Simulation summary

strontium zirconium lead oxide (Sr4Zr3PbO12) in P-1 | DFT-r2SCAN | ⟨ε_∞⟩ 4.391 | orientationally averaged refractive index in the long-wavelength limit 2.095
scandium bismuth oxide (ScBiO4) in P2/c | DFT-PBEsol (remark: doubtful) | ⟨ε_∞⟩ 6.331 | orientationally averaged refractive index in the long-wavelength limit 2.516
ScLaLiNaTe4 in P2/m | DFT-r2SCAN (remark: doubtful) | ⟨ε_∞⟩ 7.522 | orientationally averaged refractive index in the long-wavelength limit 2.743
RbK2TaSe4 in I-42m | DFT-r2SCAN | ⟨ε_∞⟩ 3.473 | orientationally averaged refractive index in the long-wavelength limit 1.864 | optical birefringence (extraordinary minus ordinary) -0.023